At the DFT (r2SCAN) level, a neutral N-site vacancy (site 1 of 2) in CaLaN₄ in C2 (vs. pure elements, 24 atoms/cell) shows an E_f of 0.10 eV.